compound & symmetry & functional & remark & refractive index at 193 nm \\
\hline
As3 Ga5 In3 N5 & Pmm2, #25 & r2SCAN & doubtful & 2.024 \\